First-principles data

Compound	System	Theory	Remark	(+2/+1) charge transition level above the VBM of Si0.75Ge0.25 [eV]	Trap depth below the Si0.75Ge0.25 conduction band edge, +2/+1 transition [eV]	(+2/+1) charge transition level above the a-SiO2 VBM [eV]	Thermodynamic transition level (+2/+1), energy below the conduction band minimum of amorphous SiO2 [eV]	(+2/0) charge transition level above the VBM of Si0.75Ge0.25 [eV]	Trap depth below the Si0.75Ge0.25 conduction band edge, +2/0 transition [eV]
O vacancy near the SiO2/Si0.75Ge0.25(001) interface, with Si0.75Ge0.25 strained to Si	z = 2.7 Å into a-SiO2 (z = 0 at interface 1), bonding neighbors: 2 Si	DFT-HSE06	one site in one model; one charge is only metastable; not converged with the cell's size; this method missed its lab check	-0.62	1.54	3.28	4.19	-1.78	2.69